Computed values

Crystal & Space group & Theory & Remark & Highest phonon wavenumber at q = 0 (without LO–TO splitting) [1/cm] \\
\hline
WInAlO6 & P312, trigonal & r²SCAN & without LO-TO splitting & 849 \\
CaAg2In & P4/mmm & HSE & without LO-TO splitting & 189 \\